Calculated properties

RuAl (CsCl prototype), Σ5 (310)[001] symmetric tilt GB, P on Ru site, solute on the Ru site 0.5 Å away from the interface plane, boundary area of 0.84 nm² per solute atom; r2SCAN meta-GGA (remark: not checked against measurements); impurity segregation energy with respect to a substitutional lattice site in bulk RuAl (negative if bound): -0.46 eV